{"formula": "the gas-phase reaction Si(OMe)3(OtBu) → Si(OH)(OMe)3 + Me2C=CH2", "xc": "ωB97M(2)//PBE0-D3(BJ)", "remark": "not checked against measurements", "activation enthalpy at 298 K (one step) [kJ/mol]": 230.3}
{"formula": "SiO2 (amorphous, surface OH: 4.1 nm⁻²)", "case": "band of the Si-O stretch of OH bonded to Si (mixed with the bend of OH bonded to Si; motion of the slab's own bonds; one mode per cell) at the reacting site after the step O-H* + SiCl4 → O-SiCl3* + HCl, 1.5 nm² per periodic cell", "xc": "r²SCAN+rVV10", "remark": "not checked against measurements; one small patch, and a learned potential made the glass; the product may have lower forms", "infrared intensity (per cell, field normal to the surface) [km/mol]": 65}
{"formula": "vacuum-separated HfO2 (001) slab containing 6 cation planes and constructed from the non-centrosymmetric orthorhombic structure (space group Pca2_1)", "case": "c-axis polarization, per 26 Å² cell: 1 extra Cl⁻ on the positive side, 1 extra H⁺ on the negative side", "xc": "r²SCAN+rVV10", "remark": "not checked against measurements", "mean bond length in cation layer 1 (counted from the polarization's positive face) [Å]": 2.097, "mean bond length in cation layer 2 (counted from the polarization's positive face) [Å]": 2.144, "mean bond length in cation layer 3 (counted from the polarization's positive face) [Å]": 2.132, "mean bond length in cation layer 4 (counted from the polarization's positive face) [Å]": 2.132, "mean bond length in cation layer 5 (counted from the polarization's positive face) [Å]": 2.132, "mean bond length in cation layer 6 (counted from the polarization's positive face) [Å]": 2.096}
{"formula": "Si2H6 adsorbate on a hydroxylated α-Al2O3(0001) surface with a bridging OH coverage of 15.3 per nm²", "case": "adsorbed as the whole molecule, 0.73 per square nanometre", "xc": "RPBE-D3//r²SCAN+rVV10", "remark": "not checked against measurements", "adsorption energy (negative if bound) [eV]": -0.42}
{"formula": "gaseous Sb(SiH3)⁻", "case": "doublet, anion of: (silyl)antimony", "xc": "ωB97X-D3(BJ)", "Sb-Si distance [Å]": 2.489}
{"formula": "SiH2I2 + HCl → SiHClI2 + H2 (gas-phase protonolysis)", "xc": "ωB97M-V//ωB97X-D3(BJ)", "Eckart tunneling factor at the highest transition state (100 °C)": 1.8, "Eckart tunneling factor at the highest transition state (200 °C)": 1.4, "Eckart tunneling factor at the highest transition state (300 °C)": 1.3, "Eckart tunneling factor at the highest transition state (400 °C)": 1.2}
{"formula": "diamond cubic silicon", "sg": "Fd-3m", "case": "carbon substitutional paired with carbon in an interstitial position (C_Si–C_i), charge 0, spin 1, about D2d symmetry, nucleus: Si with 4 Si at 2.35 to 2.36 Å, 9.24 Å from the atom with the most spin, mean of 8 alike", "xc": "PBEsol on HSE06 geometries", "remark": "the isotropic part lacks core polarization", "isotropic ²⁹Si hyperfine coupling a [MHz]": -4.73, "axial ²⁹Si hyperfine coupling b (A∥ = a + 2b) [MHz]": -0.06}
{"formula": "cation-deficient rocksalt Al0.67Sc0.33N with 18.8% Ti and 6.25% compensating vacancies on the cation sublattice", "case": "fully relaxed Al20Sc16Ti9N48 supercell, one special quasi-random structure", "xc": "r²SCAN+rVV10", "mean Bader charge of Sc [e]": 1.89, "mean Bader charge of Al [e]": 2.52, "mean Bader charge of Ti [e]": 2.06, "mean Bader charge of N [e]": -2.07}
{"formula": "surface reaction cyclo[CH(SiI)CHCHCHCH](ads) → Cp(ads) + SiI(ads) on Si-terminated MnP-type RhSi(011) (b < a < c setting)", "xc": "optB88-vdW//rev-vdW-DF2", "remark": "not checked against measurements", "reaction energy (each species adsorbed separately) [eV]": 0.58}
{"formula": "one H2 molecule on free-standing graphene with a Stone-Wales defect", "case": "physisorbed configuration", "xc": "r²SCAN+rVV10", "distance of its centre of mass from the sheet's mid-plane [Å]": 3.36, "lateral distance of its centre of mass from the defect's centre [Å]": 0.34, "acute angle between the molecule's axis and the sheet's normal [degrees]": 88, "Bader charge of the molecule [e]": 0.00, "shortest distance from the molecule's H to the sheet's C [Å]": 3.15, "H-H bond length in the molecule [Å]": 0.743}
{"formula": "substitutional OH on the S site in a freestanding 2H-MoS2 monolayer", "xc": "HSE", "remark": "such sites, shapes and spins missed their lab check", "net spin moment (charge +1) [μB]": 0.0, "net spin moment (charge 0) [μB]": 1}
{"formula": "ceria (CeO2)", "sg": "Fm-3m", "case": "interstitial Mo, with the pure elements as reservoirs", "xc": "r²SCAN with HSE06 band edges", "remark": "a lower state may be missing; not checked against measurements", "formation energy with Fermi level in mid gap [eV]": -0.88, "most stable charge with Fermi level in mid gap [e]": 2}
{"formula": "MoCl5 adsorbed on Mo(110)", "xc": "RPBE//rev-vdW-DF2", "remark": "the same calculation in rev-vdW-DF2 missed its lab check on binding energies; some starts fell apart, so it may be short-lived", "harmonic free energy of adsorption at 10 Pa (200 °C) [eV]": -2.66, "harmonic free energy of adsorption at 10 Pa (300 °C) [eV]": -2.37, "harmonic free energy of adsorption at 10 Pa (400 °C) [eV]": -2.09}
{"formula": "initially bare TiN(100) after substitution of 5.6 N per nm², each by 3 F", "case": "0.71 nm² slab cell", "xc": "r²SCAN+rVV10", "remark": "a rebuilt layer, which a real surface needn't reach; from a provisional projection", "mean F-Ti ICOHP (added F bonded to 3 Ti) [eV]": -2.20, "mean F-Ti bond order ICOBI (added F bonded to 3 Ti)": 0.24}
{"formula": "free-standing (0001) film of 4 cation layers cut from hexagonal (P-3m1) La2O3", "case": "2×2 slab supercell, top and bottom each binding 7 H2O per 53 Å² cell, (hkl) in the 3.9 × 3.9 × 6.1 Å setting", "xc": "r²SCAN+rVV10", "remark": "not checked against measurements; the film left that phase as it relaxed, and what it became depends on the search; the phase may yet survive in DFT", "spacing between cation layers 1 and 2 (counted from the surface, mean of both faces) [Å]": 3.409, "spacing between cation layers 2 and 3 (counted from the surface, mean of both faces) [Å]": 3.131}
{"formula": "dissociative ionization of gaseous GaHCl2 into GaHCl + Cl⁺ + 2 e⁻ by electron impact", "xc": "CCSD(T)//ωB97X-D3(BJ)", "remark": "not checked against measurements", "thermochemical threshold energy at 0 K [eV]": 17.26}